Crystal  Space group  System  Method  Result
Pd2InF8  C2/m  -1% uniaxial strain along [010]  PBEsol  average DOS within approximately ±0.4 eV of the Fermi level 0.251 states/eV per atom; elastic strain energy 0.713 meV/atom; longitudinal stress in uniaxial tension (+) or compression (−) -1.057 GPa
V$_{2}$NbTa$_{2}$  Amm2  -  PBEsol  average DOS within approximately ±0.4 eV of the Fermi level 1.510 states/eV per atom; highest phonon frequency at q = 0 for the cell used in the calculation 237.0 cm⁻¹; mixing energy relative to Ta$_{3}$V$_{2}$ and Nb$_{3}$V$_{2}$ in the I4/mmm structure 3.291 meV/atom
PbSnNi$_{6}$  Cmmm  -  HSE06  average DOS within approximately ±0.4 eV of the Fermi level 0.444 states/eV per atom; G$_{Hill}$ 55.83 GPa; polycrystalline Young's modulus (Hill) 151.1 GPa; highest phonon frequency at q = 0 for the cell used in the calculation 252.7 cm⁻¹; mixing energy relative to Ni$_{3}$Sn and Ni$_{3}$Pb in the I4/mmm structure 2.405 meV/atom; Poisson's ratio (Voigt–Reuss–Hill average) 0.353
Ag$_{2}$BeGeTe$_{4}$  I-42m  -  r2SCAN+SOC  average DOS within approximately ±0.4 eV of the Fermi level 0.238 states/eV per atom
ZrWC$_{2}$  P-6  in the unit cell of WTiC$_{2}$  r2SCAN+SOC  average DOS within approximately ±0.4 eV of the Fermi level 0.492 states/eV per atom
Zn$_{6}$Pd$_{3}$Ta$_{2}$Zr  Imm2  -  r2SCAN  average DOS within approximately ±0.4 eV of the Fermi level 0.296 states/eV per atom
InAgSe$_{2}$  Pmn2$_{1}$  -  HSE06  average DOS within approximately ±0.4 eV of the Fermi level 0.038 states/eV per atom
Sn$_{3}$Bi$_{2}$P$_{6}$  R3m  -  vdW-DF2  average DOS within approximately ±0.4 eV of the Fermi level 0.282 states/eV per atom